First-principles data

According to PBE0-D3(BJ)//ωB97X-D3(BJ), the gas-phase dissociative electron attachment e⁻ + As(NHMe)3 → As(NHMe)2 + NHMe⁻ (remark: not checked against measurements) has a thermochemical threshold at 0 K of 2.36 eV.

According to r2SCAN+rVV10, a short-circuited capacitor of wurtzite Al₀.₆₇Sc₀.₃₃N (0001) between a W(110) bottom electrode and an Al(111) top electrode (8 cation planes thick, ordered alloy with zigzag chains of the rarer cation, bcc W and fcc Al strained to fit the film, abrupt single-domain model, polarized toward the top interface, at the interface that the polarization points toward) (remark: not checked against measurements) has an area-normalized count of contacts between Al in the film and Al in the electrode of 3.6 per nm², a shortest interatomic distance between aluminum in the film and aluminum in the electrode of 2.73 Å, a d_avg for Al_film–Al_electrode contacts of 2.74 Å, a number of contacts per unit area between film Sc and electrode Al atoms of 10.9 per nm², a min. contact length (film Sc to electrode Al) of 3.09 Å and an average Sc(film)–Al(electrode) contact distance of 3.12 Å.

According to r²SCAN, a Zn atom (bonded to 4 O; 2.28 Å from the defect) at interstitial H (charge +1; as a hydroxyl; nearest metals Zn at 2.3 Å, Zn at 2.4 Å, Zn at 2.5 Å, Ga at 2.8 Å and Zn at 2.8 Å) in amorphous In-Ga-Zn-O (In:Ga:Zn = 1:3:6) (remark: such values missed their lab check; a learned potential made the glass) has a ⁶⁷Zn C_Q of 36.7 MHz and an asymmetry parameter η of the electric field gradient tensor of 0.44.

At the optB88-vdW//rev-vdW-DF2 level, the reaction Ru(Me-amd)2(CO)2* → Ru(CH3NC(CH3)NCH2)(Me-amd)(CO)2* + H* on Ru(10-15) precovered with 5.9 O per nm² (1.69 nm² cell, Me-amd: N,N'-dimethylacetamidinate) (remark: the same calculation in rev-vdW-DF2 missed its lab check on clean surfaces' barriers; the layer rearranges into a higher form than its reference, and a lower one may exist; the search may have missed a lower arrangement of the layer; it binds differently on the clean surface) shows a transition-state destabilization relative to the clean surface, both energies referenced to the gas (positive = less stable) of 1.89 eV.

At the binary-encounter-Bethe (BEB) theory on G0W0 levels//ωB97X-D3(BJ) level, gaseous Mo(C4H6)(CO)3 (name: (butadiene)tricarbonylmolybdenum) (remark: not checked against measurements) shows a total ionisation cross section σ_ion for 50 eV electrons of 24.3 Å², a total ionisation cross section σ_ion for 70 eV electrons of 25.9 Å², a total ionisation cross section σ_ion for 100 eV electrons of 25.5 Å², a total ionisation cross section σ_ion for 200 eV electrons of 20.7 Å², a total ionisation cross section σ_ion for 500 eV electrons of 12.4 Å² and a total ionisation cross section σ_ion for 1000 eV electrons of 7.56 Å².

According to DD-PBE0 on HSE06 geometries, a N-on-O substitution paired with a Mo-on-In substitution (N(O)–Mo(In)) in bixbyite In₂O₃ (charge +1, spin 1/2, on the In site with 6 O at a mean 2.19 Å, about C1 symmetry, nucleus: In with 6 O at 2.12 to 2.27 Å, 3.37 Å from the atom with the most spin) has a C_Q(¹¹⁵In) of 110 MHz and an atomic spin population (Voronoi partitioning) of 0.009 electrons.

At the r²SCAN level, vacancy-mediated vanadium diffusion in MoP (P-6m2) (substitutional on the Mo site, paired with V_Mo) shows a net Bader charge of the V atom in the transition state of 1.15 e, a local magnetic moment on V in the transition state of 0.03 μ_B, a V_rel (saddle point) of 1.6 Å³ and a shortest V–P separation in the transition-state geometry of 2.39 Å.

At the LDA + Kubo-Greenwood on PBEsol geometries level, randomly distributed substitutional Ir on Ni sites in NiSi (Pnma) (mean over directions with stationary atoms, defect-to-lattice-site ratio 12.0:100, or 24% of the nickel positions) (remark: over 15% unsure, as the sampled cells differ) shows a ρ_res of 77.2 μΩ cm and a ρ_res/c (c = defect concentration) of 6.4 μΩ cm per % of sites.

At the r²SCAN level, Se migration in bulk Rh (remark: this method missed its lab check) shows an energy difference between substitutional Se and the most stable state of Se there of 0.00 eV and an energy of the Se_Rh–v_Rh pair above the most favourable Se configuration there of 1.18 eV.

At the G0W0@ωB97X-D3(BJ)//ωB97X-D3(BJ) level, gaseous CaBr2 (name: calcium dibromide) (remark: not checked against measurements) shows an E_B of occupied level 2 (numbered from the HOMO, degenerate levels grouped) of 10.7 eV, an E_B of occupied level 3 (numbered from the HOMO, degenerate levels grouped) of 11.5 eV and an E_B of occupied level 4 (numbered from the HOMO, degenerate levels grouped) of 22.6 eV.

At the BEEF-vdW on rescaled rev-vdW-DF2 geometries level, outward diffusion of B at the Al/Co-terminated CoAl(110) surface (1.5 B atoms/nm², from its most stable site up to 2.15 Å deep to that on the surface) (remark: not checked against measurements; run without spin, though it may be magnetic; a host atom moved far off its site) shows an overall classical barrier height (ZPE excluded) of 1.03 eV.

According to rev-vdW-DF2, the band of the C-H stretch of CH3 bonded to N (the lower in wavenumber of 2 such; 2 modes per cell) at the reacting site after the step SiMe3(NMe2) → SiMe3* + NMe2* on bare tungsten (110) substrate (lateral cell size 1.1 nm²) (remark: not checked against measurements; the product may have lower forms) has a surface-normal component of the infrared intensity per cell of 4.7 km/mol.

At the HSE level, interstitial F paired with a Sr-on-Hf substitution (Fᵢ–Sr(Hf)) in monoclinic HfO₂ (P2₁/c) (energetically preferred configuration in each charge state) (remark: it may have changed its form; not checked against measurements) shows a formation enthalpy change of the defect in charge state -3 with -2% equibiaxial strain in the (001) plane, Fermi energy at the valence-band edge of 599 meV.

According to r2SCAN on HSE06 geometries, a Ti-on-Si substitution paired with a P-on-C substitution (Ti(Si)–P(C)) in 4H-CSi (4H polytype, charge 0, spin 1/2, on the quasi-cubic site of C and the quasi-cubic site of Si, about Cs symmetry, nucleus: P with 3 Si at 2.15 to 2.16 Å and 1 Ti at 2.36 Å, part of the defect, 2.36 Å from the atom with the most spin) (remark: not fully relaxed; the isotropic part lacks core polarization) has a ³¹P isotropic hyperfine interaction a_iso of -60.2 MHz and a ³¹P dipolar HFC A_dip (A∥ = A_iso + 2A_dip) of 0.49 MHz.

At the LAK ΔSCF on r2SCAN geometries level, a Zn atom (with a share of the trapped electrons; neighbours O at 1.97, 2.06 and 2.10 Å; nearest metal Ga at 2.45 Å; 2.72 Å from the defect) at interstitial H (charge -1; as a hydroxyl; nearest metals Zn at 2.6 Å, Zn at 2.7 Å, In at 3.0 Å, Ga at 3.5 Å and In at 3.8 Å) in a-InGaZnO₄ at a low density of 4.75 g/cm³ (remark: not checked against measurements; a learned potential made the glass; the structure isn't a minimum in HSE06; metals trap two of the electrons, and in HSE06 such forms are almost never as stable as charge +1; includes a lasting rearrangement of the glass; without the cell's charged background, about 0.2 eV higher per unit of positive charge) shows a core-electron binding energy shift ΔCEBE of Zn 2p from the Zn mean in the defect-free film of -0.04 eV.

According to r²SCAN, Zn at the Σ13 (431)[-111] symmetric tilt grain boundary in fcc Cu (solute on the Cu site 1.6 Å away from the interface plane, boundary area of 0.98 nm² per solute atom) (remark: this method missed its lab check) has a dopant or impurity segregation energy, bulk Cu substitutional site as zero (negative if trapped) of -0.10 eV.